Simulation summary

vacancy-ordered double perovskite Cs2PtI6, +1.2% (001) biaxial strain
functional: PBEsol
strain energy per atom: 0.500 meV atom⁻¹
average in-plane stress (tensile positive): 0.166 GPa